First-principles data

Cu3Mg2AsO6 (R-3c), (10-10) surface plane; r2SCAN; surface energy 1.27 J/m2
MgCd2Se3 (Imm2); r2SCAN's bands fitted to HSE06's (with spin-orbit coupling); band gap of the bands used, in HSE06 with spin-orbit coupling 2.05 eV
Mg4ZnO5 (C2/m); HSE06; volume 9.4 Å³/atom
Yb4OF6 (P42/nmc); r2SCAN; formation energy -3.86 eV/atom
Fe4Ni (Fmmm); r2SCAN; largest atomic moment 2.85 μB; magnetisation 2.32 T; size of the spin polarisation at Fermi level 66 %; lead of parallel spins over the best other order 36 meV per magnetic atom [measured: Fe0.8Ni0.2 (alloy): saturation moment per atom 2.22 μB]
ZrNi3Zn9 (C2/m); HSE06, intrinsic part, bands filled at 300 K; spin Hall conductivity in HSE06 76 ħ/e S/cm; spin Hall conductivity in HSE06 with the spin along its own flow 121 ħ/e S/cm
CaCu10Zn2 (Fmmm), (133) surface; r2SCAN; surface energy 1.42 J/m2
Co3Ni (Pm-3m); r2SCAN; ratio of the second-greatest to the greatest of the three principal plasma energies 1; share of sunlight that a flat surface absorbs 29 %; transmittance of daylight through a film 10 nm thick 24 %; plasmonic quality −ε1/ε2 at 633 nm 0.56; reflectance at 633 nm 64 %; contrast of the reflectance between polarisations at 633 nm 0 points
Dy3Al4 (Immm); r2SCAN; formation energy -0.50 eV/atom
wurtzite-stannite Cu2HgSiS4; an optimally tuned hybrid (PBE-based); tuned share of exact exchange at short range 26.8 %; spread of the Wannier function that it's tuned on 0.63 Å²
ThAsSe (P4/nmm); PBEsol; magnetic moment 0.00 μB/atom
Tl2Cu2SnS4 (Ibam); Boltzmann equation in r2SCAN+rVV10; mean width of the phonons, as a share of their frequency, at 300 K by the Boltzmann equation in r2SCAN 49.92 %